DFT results

- Ta2WTe4Se2 in P3m1, #156: r²SCAN+rVV10 ΔHf -0.39 eV per atom
- Ra2YUO6 in I4/m, #87: r²SCAN+U Vzz at the Ra nucleus -9.15 ×10²¹ V/m², EFG asymmetry (Ra) 0.00, Vzz at the Y nucleus 0.046 ×10²¹ V/m², EFG asymmetry (Y) 0.02
- KAg2YF6 in R3, #146: r²SCAN electron occupation of the 3p subshell per potassium atom 6.0, occupied K 3p band centre relative to the VBM -11.19 eV, electron occupation of the 4d subshell per silver atom 10, occupied Ag 4d band centre relative to the VBM -0.71 eV, electron occupation of the 4d subshell per yttrium atom 1.0, occupied Y 4d band centre relative to the VBM -4.07 eV
- MgHgTe2 in P3m1, #156: r²SCAN+rVV10 hole effective mass in the ab plane 1.4 m₀, hole effective mass along c 1.1 m₀
- C14H18O7 in P21, #4: r²SCAN+rVV10 effective mass of electrons along the crystallographic b axis 2.1 m₀, electron effective mass along a 13 m₀, me* (⊥ ab) 33 m₀
- Y2CuAl3 in P63/mmc, #194: r²SCAN real part of the dielectric constant at a wavelength of 633 nm -0.13, imaginary permittivity ε″ at 633 nm 20
- ScZr4N4 in I4/m: r²SCAN Sc-3d N(EF) per eV per Sc atom 0.63, Zr-4d N(EF) per eV per Zr atom 0.52, N-2p N(EF) per eV per N atom 0.11
- Ta7V6 in R-3m: r²SCAN Ta-5d N(EF) per eV per Ta atom 0.76, V-3d N(EF) per eV per V atom 1.03
- Ni3B in P21/m, #11: r²SCAN (ρλ)_max (worst transport axis) 11.8 ×10⁻¹⁶ Ω m²
- HfPd8Sb2 in Immm, #71: r²SCAN density of states at the Fermi level 0.34 per eV per atom
- Gd2Hf2O7 in C2/m, #12: r²SCAN absolute local spin moment on Gd including SOC 6.80 μB
- Pd3Te in Fm-3m: r²SCAN elastic constant C11 150 GPa, elastic constant C12 144 GPa, elastic constant C44 54.4 GPa
- Fr2MoF6 in I4/mmm, #139: r²SCAN+U absolute local spin moment on Mo including SOC 1.09 μB, net spin magnetic moment including spin–orbit interaction 2.00 μB per formula unit
- Sr2SnBiAs in P21/m, #11: r²SCAN+rVV10 calculated spin-orbit-corrected direct band-gap energy 0.53 eV
- BaAg3Zn in P63/mmc, #194: r²SCAN reflectivity (450 nm) 66 %, reflectivity (550 nm) 64 %, reflectivity (633 nm) 64 %, reflectivity (650 nm) 64 %
- BaLaPd10 in Pmmm: r²SCAN (remark: metallic, and in good metals electrons carry most of the heat) bulk-to-shear modulus ratio 2.83, longitudinal sound velocity 4.27 km s⁻¹, transverse speed of sound 2.10 km s⁻¹, average sound velocity 2.35 km s⁻¹, Debye temperature θD 263 K, amorphous limit of the lattice thermal conductivity 0.66 W/m·K
- C4H26B14N4O26 in P-1, #2: r²SCAN+rVV10 shifted to the HSE06 gap refractive index for 589 nm light polarised at an angle of 37° to the b-axis 1.50, refractive index at 589 nm at 43° to the c axis 1.54, index of refraction at 28° to the a-axis for a wavelength of 589 nm 1.56
- Ta2NbRu in Fm-3m, #225: r²SCAN C_abs/V of a small sphere in water (400–700 nm) 11 μm²/μm³, C_abs/V of a small sphere in water (700–1350 nm) 3.1 μm²/μm³
- C14H24CuN2O10S4 in P-1, #2: HSE06 calculated band gap 3.95 eV
- AgTaWO6 in R3, #146: r²SCAN calculated minimum direct band gap 2.17 eV, calculated band gap with SOC 1.95 eV
- Ti6Si2B in P-62m, #189: r²SCAN spectral width of the hyperbolic regime 0.00 eV, ⟨ε2^inter⟩ (800–2500 nm) 33
- Rb5TlF6 in C2/m, #12: r²SCAN electron effective mass at 19° from c* 1.1 m₀, me* (19° from [100]) 1.4 m₀, effective mass of electrons along the crystallographic b axis 1.6 m₀
- Ba2TbO3Cl in P4/nmm, #129: HSE06 (remark: 4f levels left out) calculated band gap 4.78 eV
- BaMg3Ag2 in P6/mmm, #191: r²SCAN volume 25.5 Å^3/atom
- Sc8SiAs3Te4 in R-3m, #166: r²SCAN elastic constant C11 143 GPa, elastic constant C12 39.0 GPa, elastic constant C13 49.6 GPa, elastic constant C33 131 GPa, elastic constant C44 60.4 GPa, elastic constant C14 -15.6 GPa
- CsHSeO3 in P-1, #2: r²SCAN shifted to the HSE06 gap photon energy at which the direct absorption coefficient reaches 1 μm⁻¹ 5.94 eV, calculated absorption threshold measured from the band-gap energy 0.21 eV, photon energy at which the direct absorption coefficient reaches 10 μm⁻¹ 6.37 eV, α_direct at λ = 589 nm 0.00 per μm, limiting efficiency of a 0.5-micrometre-thick solar cell based on the direct absorption spectrum 0.0 %
- SrY3Zn4 in P4/mmm, #123: r²SCAN elastic constant C11 103 GPa, elastic constant C12 19.4 GPa, elastic constant C13 39.6 GPa, elastic constant C33 82.9 GPa, elastic constant C44 37.3 GPa, elastic constant C66 22.6 GPa
- C44H22F4N4 in P-1, #2: r²SCAN+rVV10 ΔHf -0.03 eV per atom
- Zr2CSe in R-3m, #166: r²SCAN average atomic basin volume of zirconium from Bader analysis 13.2 Å^3, average atomic basin volume of carbon from Bader analysis 15.5 Å^3, average atomic basin volume of selenium from Bader analysis 24.8 Å^3
- Sc3ZrIr in C2/m, #12: r²SCAN density of states at the Fermi level 0.92 per eV per atom
- Ca2InRuO6 in P21/c: r²SCAN shear modulus 76.2 GPa, E 198 GPa, Poisson's ratio 0.30, density ρ 5.36 g cm⁻³, B 163 GPa, A^U 0.11
- Zn2Ti2SnO7 in Cmcm: r²SCAN shifted to the HSE06 gap photon energy at which the direct absorption coefficient reaches 1 μm⁻¹ 3.69 eV, calculated absorption threshold measured from the band-gap energy 0.17 eV, photon energy at which the direct absorption coefficient reaches 10 μm⁻¹ 4.16 eV, α_direct at λ = 589 nm 0.00 per μm, limiting efficiency of a 0.5-micrometre-thick solar cell based on the direct absorption spectrum 0.5 %